DFT results

With WC, we obtain for the (0 1 0) face of Mg2ZnSi (No. 38) (9.7 Å thick film) a work function φ of 3.78 eV.

Calculations on the (10-11) surface of Pd7Ag6 (R-3m) (13.3 Å film) with HSE12s yield a work function φ of 4.48 eV.